DFT results

MS2 predicts that the yttrium scandium aluminum oxide Y2ScAlO6 (P-6m2, #187) (at a pressure of 6 GPa) has a hole mass (harmonic mean over directions) of 1.397 m_e.

GLLB-SC gives HfSi5N8 (I-4, #82) a hole mass (harmonic mean over directions) of 2.207 m_e.

PBE predicts that KLaZr2O6 (Pmm2) (remark: doubtful) has a hole mass (harmonic mean over directions) of 1.905 m_e.

PBEsol gives the hafnium titanium oxide HfTi3O8 (Cm, #8) (-1% (100) biaxial strain) a hole mass (harmonic mean over directions) of 1.409 m_e, an energy relative to the unstrained cell of 1.529 meV/atom and a mean in-plane stress, positive in tension of -1.917 GPa.

PBE predicts that baddeleyite-type NbNO (+3% (001) biaxial strain) (remark: doubtful) has a hole mass (harmonic mean over directions) of 1.157 m_e.

PBE gives PbCdSSe (P3m1) a hole mass (harmonic mean over directions) of 0.703 m_e.

PBEsol gives orthorhombic perovskite BaTiO3 (remark: doubtful) a hole mass (harmonic mean over directions) of 1.197 m_e.

r2SCAN predicts that the titanium tungsten oxide TiWO5 (Pm, #6) has a hole mass (harmonic mean over directions) of 1.946 m_e.

LDA predicts that the lanthanum scandium oxide LaScO3 (P3m1, #156) has a hole mass (harmonic mean over directions) of 1.965 m_e.

r2SCAN gives Ca4SbBiO (I4mm, #107) a hole mass (harmonic mean over directions) of 0.259 m_e, a shear modulus (Hill average) of 33.33 GPa, a Young's modulus (Hill average) of 80.87 GPa, an elastic constant C11 of 105.7 GPa and an elastic constant C12 of 25.82 GPa.

PBE predicts that the scandium indium aluminum nitride ScInAl2N4 (Pm, #6) (+1.2% axial strain in the [010] direction) (remark: doubtful) has a hole mass (harmonic mean over directions) of 1.425 m_e.

PBE+D3(BJ) predicts that Cs2Pb2Cl3Br3 (P-4m2, #115) (at a pressure of 4 GPa) has a hole mass (harmonic mean over directions) of 0.143 m_e.

PBEsol predicts that Li2NbAsO6 (R3, #146) (remark: doubtful) has a hole mass (harmonic mean over directions) of 2.775 m_e.

LDA gives the cesium scandium thallium chloride Cs2ScTlCl6 (Fm-3m, #225) (-0.8% (001) biaxial strain) a hole mass (harmonic mean over directions) of 0.575 m_e, an energy relative to the unstrained cell of 0.893 meV/atom and a mean in-plane stress, positive in tension of -0.598 GPa.

PBEsol predicts that MgCdGe2P4 (I-4, #82) (+1.2% (001) biaxial strain) has a hole mass (harmonic mean over directions) of 0.237 m_e, an energy relative to the unstrained cell of 1.613 meV/atom and a mean in-plane stress, positive in tension of 1.001 GPa.

LDA predicts that ScCl3 (R-3) (+1.5% biaxial strain in the (0001) plane) has a hole mass (harmonic mean over directions) of 1.005 m_e, an energy relative to the unstrained cell of 0.920 meV/atom and a mean in-plane stress, positive in tension of 0.881 GPa.

PBE gives an isolated sheet of SnGeSb4Te8 (uniaxial ε = +2% along the shortest lattice translation) a hole mass (harmonic mean over directions) of 0.431 m_e, an energy relative to the unstrained cell of 2.018 meV/atom and a uniaxial stress, positive in tension of 1.515 N/m.

PBE predicts that YLuTa2O8 (P2) has a hole mass (harmonic mean over directions) of 3.040 m_e.

PBE+D3(BJ) gives the hafnium tin platinum sulfide Hf2SnPtS8 (P2/m, #10) (-2.4% [100] uniaxial strain, lateral dimensions fixed) a hole mass (harmonic mean over directions) of 0.631 m_e, an energy relative to the unstrained cell of 6.078 meV/atom and a uniaxial stress, positive in tension of -3.805 GPa.

LDA+U predicts that an isolated sheet of zinc tin bromide ZnSnBr6 has a hole mass (harmonic mean over directions) of 0.695 m_e.

PBE predicts that MgZnSi2O6 (R3, #146) has a hole mass (harmonic mean over directions) of 2.243 m_e.

r2SCAN gives HgZn5S4Se2 (Cm, #8) a hole mass (harmonic mean over directions) of 0.443 m_e.

PBEsol+D3 predicts that the magnesium cadmium zinc oxide MgCdZn2O4 (Amm2, #38) (-1.2% (001) biaxial strain) has a hole mass (harmonic mean over directions) of 0.520 m_e, an energy relative to the unstrained cell of 2.295 meV/atom and a mean in-plane stress, positive in tension of -2.329 GPa.

PBEsol predicts that CuAgB2H8 (P3m1, #156) (remark: doubtful) has a hole mass (harmonic mean over directions) of 0.834 m_e.